DFT results

When NaCa<sub>2</sub>VF<sub>8</sub> (space group No. 65) is calculated with r2SCAN+U, the avg. spin mag. moment per V (own + induced) is 2 Bohr magnetons.

When V<sub>6</sub>MnRu (space group No. 38) is calculated with r²SCAN, the avg. spin mag. moment per Mn (own + induced) is 1.2 Bohr magnetons.

When MnSb4SeS6 (space group C2/m) is calculated with r2SCAN+rVV10, the avg. spin mag. moment per Mn (own + induced) is 5 Bohr magnetons.

We ran r²SCAN on Bi<sub>4</sub>CoS<sub>7</sub> (space group No. 12) and found that its avg. spin mag. moment per Co (own + induced) is 3 Bohr magnetons.

When Ag3 Cl8 Ru1 (space group C222) is calculated with r²SCAN, the avg. spin mag. moment per Ru (own + induced) is 2.25 Bohr magnetons.

When MgCoRhGa (space group No. 216) is calculated with r²SCAN, the avg. spin mag. moment per Co (own + induced) is 0.93 Bohr magnetons.

When VCoP (space group No. 62) is calculated with r²SCAN (remark: With all its spins parallel, the crystal lies 33 meV per spin above this order in r2SCAN, which is far less than in the model. So its spins don't follow the model, and none of these values can be relied on), the avg. spin mag. moment per V (own + induced) is 1.53 Bohr magnetons.

We ran r²SCAN on Li2CuRhO4 (space group P2/m) and found that its avg. spin mag. moment per Cu (own + induced) is 0.67 Bohr magnetons and its avg. spin mag. moment per Rh (own + induced) is 0.67 Bohr magnetons.